| Formula | System | Method | Remark | Franck–Condon (vertical) charge transition level, +2 → +1, above the GaAs valence band edge [eV] | Ionic relaxation energy in charge state +1 after a vertical transition from charge state +2 [eV] | Offset ΔQ of the potential energy minima in the configuration coordinate diagram, +2/+1 [amu^½ Å] |
|---|---|---|---|---|---|---|
| a Ga vacancy near the interface of HfO2 on GaAs(110) | 5.0 Å into the GaAs from interface 2, the lower (110) face of GaAs against HfO2, at a site bonded to 4 As | HSE06 | one site in one model; one charge is only metastable; the defect moves or rebonds away from this site; this method missed its lab check; includes rebonding | 0.37 | 0.78 | 7.6 |